{"compound": "MgPdAu6", "space_group": "I4/mmm", "method": "r²SCAN", "cell volume per atom [Å^3/atom]": 17.1}
{"compound": "Zn2CdAl2", "space_group": "I4/mmm", "method": "GGA-PBEsol", "remark": "without LO-TO splitting", "highest optical phonon frequency at Γ [1/cm]": 314}
{"compound": "Mn4Zn3GaSi4", "space_group": "Amm2", "method": "LDA", "remark": "doubtful: it includes the strain energy of another functional's geometry", "formation energy [eV per atom]": -0.11}
{"compound": "Y3CuO6", "space_group": "P-1", "method": "r²SCAN", "effective mass of electrons [m_0]": 2.02}
{"compound": "Sc4Sb3Se", "space_group": "Pm-3m", "method": "SevenNet-l3i5 (machine-learned potential)", "lowest zone-centre optic mode frequency (negative when imaginary) [1/cm]": -49.97}
{"compound": "Ta2Al", "space_group": "P6_3/mmc", "method": "EAM (force field)", "remark": "without LO-TO splitting", "highest optical phonon frequency at Γ [1/cm]": 280}
{"compound": "La2SrSnO6", "space_group": "R-3", "method": "r²SCAN", "cell volume per atom [Å^3/atom]": 15.7}
{"compound": "Al2In2N2PAs", "space_group": "Pmm2", "system": "+1% equibiaxial strain in (100)", "method": "GGA-PBEsol", "lowest zone-centre optic mode frequency (negative when imaginary) [1/cm]": 83.57}